Task: estimate the r²SCAN on r²SCAN+rVV10 geometries result for an N atom (in C8H25HfN4; bonded to H, 2 C and Hf) of reacted Hf(NMe2)4 (turned into C8H26HfN4O (with H2O from the slab, on Ge and O)) on germanium (100) surface (2×1) whose dimers each carry one hydrogen atom and one OH group, with all the groups on the same side of the row (coverage 0.78 per nm²) (remark: other products may be lower).
Answer: ground-state Bader charge of N -1.18 e, final-state Bader charge of N, including the core-hole charge -1.21 e and increase in the adsorbate's Bader electron population with the core hole (an overestimate of the charge transfer) 0.13